InAlAsSb (No. 160), neutral missing Al atom, 28-atom supercell by r²SCAN => mean outward NN displacement Δr around the defect -0.136 angstrom, largest displacement of a host atom 0.530 angstrom
TaWS4 (No. 187), neutral missing S atom (next to 3 W), 24-atom supercell by PBE+D3(BJ) => mean outward NN displacement Δr around the defect -0.036 angstrom, largest displacement of a host atom 0.039 angstrom
HfTiO4 (Pc), neutral Hf-on-Ti antisite, 24-atom cell by PBE => mean outward NN displacement Δr around the defect 0.084 angstrom, largest displacement of a host atom 0.150 angstrom
ordered Ta0.5Nb0.5Co2 (No. 216), neutral missing Ta atom, 24-atom supercell by PBE => mean outward NN displacement Δr around the defect -0.046 angstrom, largest displacement of a host atom 0.315 angstrom
wurtzite ZnS (P63mc), neutral Zn vacancy, 36-atom cell by PBEsol => mean outward NN displacement Δr around the defect -0.078 angstrom, largest displacement of a host atom 0.100 angstrom
MgZn2S2Se (No. 156), neutral missing Mg atom, 24-atom supercell by PBE => mean outward NN displacement Δr around the defect -0.053 angstrom, largest displacement of a host atom 0.102 angstrom
In2GaAl3N6 (Cm), neutral Ga-on-Al antisite (site 3 of 3), 36-atom cell by PBE => mean outward NN displacement Δr around the defect 0.056 angstrom, largest displacement of a host atom 0.067 angstrom
ordered Ba0.75Ca0.25 (No. 194), neutral missing Ba atom, 24-atom supercell by r²SCAN => mean outward NN displacement Δr around the defect -0.040 angstrom, largest displacement of a host atom 0.274 angstrom
GeSi2N4 (No. 11), neutral antisite Si on the Ge sublattice, 28-atom supercell by PBEsol => mean outward NN displacement Δr around the defect -0.074 angstrom, largest displacement of a host atom 0.079 angstrom
InGa3B2P6 (No. 156), neutral missing P atom (site 1 of 6), 36-atom supercell by PBEsol => mean outward NN displacement Δr around the defect 0.415 angstrom, largest displacement of a host atom 0.665 angstrom
rhombohedral B13C2, neutral missing B atom (next to 2 C), 30-atom supercell by r²SCAN => mean outward NN displacement Δr around the defect 0.132 angstrom, largest displacement of a host atom 0.132 angstrom
alpha-zinc phosphide, neutral missing P atom (site 3 of 3), 40-atom supercell by PBE => mean outward NN displacement Δr around the defect -0.222 angstrom, largest displacement of a host atom 0.357 angstrom
Sb4SSe3Te2 (P1), neutral S-on-Se antisite (site 1 of 3), 30-atom cell by rev-vdW-DF2 => mean outward NN displacement Δr around the defect -0.036 angstrom, largest displacement of a host atom 0.053 angstrom
ordered Ga0.2Al0.8P (No. 8), neutral antisite Ga on the Al sublattice (site 3 of 4), 30-atom supercell by PBE => mean outward NN displacement Δr around the defect 0.006 angstrom, largest displacement of a host atom 0.007 angstrom
SnSi5C6 (C2), neutral Si-on-C antisite (site 3 of 3), 36-atom cell by r²SCAN => mean outward NN displacement Δr around the defect 0.254 angstrom, largest displacement of a host atom 0.265 angstrom
Ga3PAs2 (P3m1), neutral P-on-As antisite (site 1 of 2), under -0.75% of biaxial strain in the (0001) plane ({111} on the underlying cubic axes), 24-atom cell by PBE => mean outward NN displacement Δr around the defect -0.060 angstrom, largest displacement of a host atom 0.080 angstrom